DFT results

crystal; system; functional; Si-O bond distance (bond to the leaving group) [Å]; absolute value of the imaginary frequency [1/cm]
second transition state in the aqueous cleavage of the Si-O bond of SiF3-OGa(OH)2(H2O) (a cluster model of a silicate of Ga) by HF2⁻; "3 further explicit waters, etchant at 1 mol/L, associative path; at this point: 2 H transfers"; B3LYP-D4/C-PCM; 1.674; 332